Simulation summary

| Compound | Symmetry | Case | Method | Remark | Result |
|---|---|---|---|---|---|
| Ni segregated at the Σ3 (111)[1-10] symmetric tilt grain boundary in fcc Al | - | most stable solute configuration, Γ = 1/0.83 atoms/nm² | DFT (r2SCAN) | may depend on the cell's size | smallest Ni-Al spacing around the Ni solute 2.74 angstrom; Bader partial charge of the Ni impurity atom -1.13 e; Voronoi cell volume of the Ni solute 14.8 Å³ |
| baddeleyite-type hafnia | - | yttrium at the hafnium position neighboring an interstitial hydrogen atom, charge +1, spin 1/2, about C1 symmetry, nucleus: O with 3 Hf at 2.05 to 2.14 Å, 2.68 Å from the atom with the most spin | r2SCAN on HSE06 geometries | - | CQ(¹⁷O) -0.46 MHz; net unpaired spin inside the atomic Voronoi polyhedron 0.042 electrons |
| tantalum metal | Im-3m | Al solute substituting for Ta at the 71° mixed dislocation with Burgers vector 1/2⟨111⟩, b = 1/2⟨111⟩, ξ ∥ ⟨111⟩, (110) glide plane, defect repeated periodically every 8.5 Å along the line | RPBE on PBEsol geometries | the same calculation in r2SCAN missed its lab check | dislocation binding energy Eb (Eb > 0 means attraction) 0.58 eV |
| polar orthorhombic (Pca21) HfO2 with Ba on 6.25% of the cation sites and Ta on 12.5% of the cation sites | - | stress-free, one quasi-random Hf26Ta4Ba2O64 cell | DFT (PBEsol) | not checked against measurements | unit-cell parameter a 5.265 angstrom; lattice parameter b 5.062 angstrom; cell length c 5.068 angstrom |
| near-interfacial O_i defect in an a-HfO2/a-InGaZn4O7 stack | - | at a depth of 2.4 Å in amorphous HfO2 from interface 1, bonded to 3 Hf + 1 O for q = +2 and to 4 Hf for q = -2 | HISS | one site in one model; includes a wider rearrangement of the stack; the defect moves or rebonds away from this site; not converged with the cell's size; the same calculation in HSE06 missed its lab check | U_eff = E(q+1) + E(q−1) − 2E(q) at q = -1 -1.91 eV |
| anatase (titania) | - | cobalt at the titanium position, charge -1, spin 2, about Cs symmetry, nucleus: O with 2 Ti at 1.86 to 1.94 Å and 1 Co at 1.99 Å, 1.99 Å from the atom with the most spin, mean of 2 alike | r2SCAN on HSE06 geometries | in a test radical the isotropic part was over 25% off the all-electron value | isotropic ¹⁷O hyperfine constant A_iso -18.1 MHz; A_dip(¹⁷O) (A∥ = A_iso + 2A_dip) -2.88 MHz |
| cubic yttria | Ia-3 | zinc at the yttrium position, yttrium site having 6 oxygen neighbours, mean distance 2.28 Å, excess of spin-up over spin-down worth 3 μB at charge +2 and 2 μB at charge +1, charge +2 relaxed to a metastable form | HISS | the same atoms are lower as another defect; such values missed their lab check | spectral width of the emission at T = 0 K (e⁻ capture, initial q = +2) 0.58 eV |
| hydroxylated (101) face of α-cristobalite SiO2 with 4.9 OH nm⁻² present as single silanols | - | band of the O-H stretch of weakly hydrogen-bonded OH bonded to Hf and Si (one mode per cell) at the reacting site after the step O-HfCl3* + H2Se → O-HfCl2(SeH)* + HCl (earlier: HfCl4 binds at O-H and loses Cl as HCl), cell area 1.6 nm² | rev-vdW-DF2 | not checked against measurements; the product may have lower forms | integrated IR absorption intensity per cell, polarised along the surface normal 0.9 km/mol |
| gas-phase dissociative electron attachment e⁻ + GaMe(NHtBu) → GaMe + NHtBu⁻ | - | - | CCSD(T)//ωB97X-D3(BJ) | not checked against measurements | Eth (thermochemical, 0 K) 1.10 eV |
| Ni2Al3 | P-3m1 | tin at the nickel position, chemical potentials bounded by the elemental phases or spontaneous vacancy formation, competing compounds not considered | DFT (r2SCAN) | not checked against measurements | Sn impurity formation energy in the Ni-rich limit, referenced to bulk Sn 3.05 eV; Sn impurity formation energy in the Al-rich limit, referenced to bulk Sn 1.45 eV |
| surface reaction SiH2Cl2_ad → SiH2Cl_ad + Cl_ad on Si-terminated TaSi2(10-12) in the presence of 7.9 coadsorbed Br per nm² | - | surface cell area 1.53 nm² | RPBE//rev-vdW-DF2 | the layer has a lower arrangement that the search missed; the surface itself rearranges; the layer rearranges into a higher form than its reference, and a lower one may exist; may include a further rebuilding of the surface; only an estimate, as no saddle converged | apparent activation barrier, referenced to the gas-phase reactant 3.64 eV |
| (Al, Y)-codoped HfO2 in the antipolar Pbca structure (3.12% and 3.12% cation substitution, respectively, with compensating vacancies at 1.56% of O sites) | - | stress-free, Hf30AlYO63 SQS supercell, one configuration | HSE06 on r2SCAN+rVV10 geometries | not checked against measurements | energy relative to the polar o-phase (Pca2_1) -9.5 meV per formula unit |
| isolated Al atom adsorbed at the B-type ledge of Pd(111) (triangular microfacet geometry) | - | - | transition-state theory on PBEsol | the same calculation in r2SCAN+rVV10 missed its lab check on barriers; the adatom is metastable, as it's lower once it enters or rearranges the surface; the program warned about an electronic state | hop-over (roll-over) step-descent rate per path at 25 °C 73 s⁻¹; hop-over (roll-over) step-descent rate per path at 100 °C 11000 s⁻¹; hop-over (roll-over) step-descent rate per path at 250 °C 3.3e+06 s⁻¹; hop-over (roll-over) step-descent rate per path at 400 °C 7.7e+07 s⁻¹ |
| dicobalt hexacarbonyl tert-butylacetylene adsorbed on Si(100)-(2×1), with one NH2 and one H on each dimer, and every NH2 on the same side of the row | - | molecularly adsorbed at 0.42 per nm² | HSE06-D3//r2SCAN+rVV10 | not checked against measurements | adsorption energy E_ads (negative = exothermic) -0.78 eV |
| reaction Ti(CH3)Cl3* → Ti(CH2)Cl3* + H* on Al-terminated Al3Ti(110) precovered with 7.1 CH3 per nm² | - | surface cell area 1.4 nm² | harmonic transition-state theory on optB88-vdW//rev-vdW-DF2 | the same calculation in rev-vdW-DF2 missed its lab check on clean surfaces' barriers; an adsorbed state may be short-lived; the layer has a lower arrangement that the search missed; the layer rearranges into a higher form than its reference, and a lower one may exist; the search may have missed a lower arrangement of the layer; the layer is metastable; a lower path may have been missed; may be too fast, as any rise to the separated fragments isn't counted | decadic logarithm of the forward rate coefficient in s⁻¹ at 200 °C -9.0; decadic logarithm of the forward rate coefficient in s⁻¹ at 300 °C -5.4; decadic logarithm of the forward rate coefficient in s⁻¹ at 400 °C -2.8 |
| amorphous InGaZnO4 with 6.9 OH per nm² | - | band of the O-C stretch of CH bonded to two C and O (mixed with the C-C stretch of CH3 bonded to C; one mode per cell) at the reacting site after the step O-AlMe(OiPr)* + H2O → O-Al(OH)(OiPr)* + CH4 (earlier: AlMe2(OiPr) monomer binds at O-H and loses Me as CH4), 1.2 nm² cell | r2SCAN+rVV10 | one small patch, and a learned potential made the glass; the product may have lower forms | mean bond distance of the stretching bonds 1.461 angstrom; Cartesian interatomic force constant along the bond 13.6 eV/Å²; relative contribution of the named vibration to the band 51 % |
| bare wurtzite ZnO(10-10) | - | ordered monolayer of the alcohol C18H38O (R-OH → RO* + H*, R = octadecyl, H* on a surface anion), 2.98 molecules per nm², 1 per cell | rev-vdW-DF2 | this kind of calculation missed its lab check | monolayer thickness (top atom of the uncoated surface to top atom of the molecules, excluding H) 13.1 angstrom |
| In-Ga-Zn oxide (amorphous, 1:4:1 metal atomic ratio) | - | O atom (bonded to 3 Ga; 2.81 Å from the defect) at an O vacancy (charge +2; the missing O was bonded to 1 In and 2 Ga; nearest metals Ga at 2.1 Å, In at 2.1 Å, Ga at 2.6 Å, Ga at 3.0 Å and In at 3.5 Å) | HSE06 on r2SCAN geometries | such values missed their lab check; a learned potential made the glass | ¹⁷O QCC (C_Q) 4.98 MHz |
| a-Ga-Zn-O (cation ratio Ga:Zn = 1:2) | - | O atom (bonded to 1 Ga and 3 Zn; 3.89 Å from the defect) at an O vacancy (charge +2; the missing O was bonded to 1 Ga and 3 Zn; nearest metals Zn at 2.5 Å, Zn at 2.7 Å, Zn at 2.8 Å, Zn at 2.9 Å and Ga at 3.0 Å) | DFT (r2SCAN) | such values missed their lab check; a learned potential made the glass; includes a lasting rearrangement of the glass | ¹⁷O QCC (C_Q) -3.49 MHz; quadrupolar asymmetry parameter ηQ 0.56 |
| M-phase (P21/c) ZrO2 (001) film with 6 layers of metal ions and vacuum on both sides | - | 2×1 cell, bare faces, 2 indium in place of zirconium and 1 oxygen vacancy per 54 Å² cell, dopants in the middle layers | one-shot HSE06 on r2SCAN+rVV10 orbitals and geometries | not checked against measurements; the doped film is only metastable | solution energy per indium atom from bixbyite In2O3, releasing monoclinic ZrO2 0.949 eV per In |
| reaction of adsorbed Al(CH3)3Cl with adsorbed CoCl to form adsorbed Al(CH3)2Cl and Co(CH3)Cl on Co(0001) | - | - | r2SCAN+rVV10//rev-vdW-DF2 | the same calculation in rev-vdW-DF2 missed its lab check; a bond is so stretched that an adsorbate may be little more than its pieces; the barrier may be far too high, as the path may not begin at the reactant's lowest pose; only an estimate, as no saddle converged; a reactant or product has no intact minimum | activation energy relative to the separately adsorbed reactants 0.71 eV |
| interstitial H in amorphous In2O3 (in cells of 150 atoms) | - | S6 (150-atom structural model) | hybrid DFT (HSE06) | a learned potential made the glass; not checked against measurements; the RPA puts such levels lower in energy | level depth EC − ε(+1/-1) with each charge at its own most stable site (charge -1 limited to the hydride form) -1.38 eV |
| single interstitial Mg atom in a-SiOCN:H with 11% H | - | q = +2, midgap Fermi level, mean over the most stable site in each supercell | PBEsol on r2SCAN geometries | not checked against measurements; the glass is a bond-switching model | dissolution energy relative to bulk Mg 0.53 eV; dissolution energy with respect to a free Mg atom -1.19 eV |
| SiH3SiH2 adsorbed on a Ni/Si-terminated NiSi(111) slab already carrying 1.9 dmap per nm² | - | 1.54 nm² cell, dmap: 1-dimethylamino-2-propoxide | rev-vdW-DF2 | the layer has a lower arrangement that the search missed | net Bader charge of the adsorbate -0.13 e; change in surface work function after adsorption 0.72 eV; highest-frequency harmonic mode of the adsorbate 2153 cm-1 |